anion-substituted WZ Zn0.67Mg0.33O ([S] = 2.08% of anions), zero external stress, random alloy modelled by one Zn32Mg16O47S SQS; r2SCAN+rVV10 (remark: not checked against measurements); clamped static relative permittivity perpendicular to the c axis 7.34; low-frequency dielectric constant for E ∥ c, clamped cell 8.35